Calculated properties

Mn(IV) impurity center in a Rb2SiF6 host under 1 GPa of applied pressure | Our DFT code and PySCF (periodic CASCI) | Franck–Condon excitation energy of the ⁴T_2 state: 2.497 eV | ΔE_Stokes of ⁴T_2: 0.425 eV | emission energy: 1.816 eV
Cr³⁺-activated Cs2KGaF6 under 1 GPa | Our DFT code and PySCF (periodic CASCI) | Franck–Condon excitation energy of the ⁴T_2 state: 1.858 eV | ΔE_Stokes of ⁴T_2: 0.455 eV | emission energy: 1.403 eV
Cr³⁺-activated Cs2KScF6 under 1 GPa | embedded-cluster CASCI(3,5) on r2SCAN orbitals | Franck–Condon excitation energy of the ⁴T_2 state: 1.724 eV | ΔE_Stokes of ⁴T_2: 0.350 eV | emission energy: 1.374 eV
Mn(IV) impurity center in a K2SiF6 host under 7 GPa of applied pressure | embedded-cluster CASCI(3,5) on r2SCAN orbitals | Franck–Condon excitation energy of the ⁴T_2 state: 2.585 eV | ΔE_Stokes of ⁴T_2: 0.368 eV | emission energy: 1.792 eV
Cs2LiScF6:Cr³⁺ at 1 GPa | VASP and PySCF (embedded CASSCF) | Franck–Condon excitation energy of the ⁴T_2 state: 1.728 eV | ΔE_Stokes of ⁴T_2: 0.365 eV | emission energy: 1.363 eV
Cr³⁺ in Cs2NaScF6 | VASP and PySCF (embedded CASSCF) | Franck–Condon excitation energy of the ⁴T_2 state: 1.721 eV | ΔE_Stokes of ⁴T_2: 0.342 eV | emission energy: 1.378 eV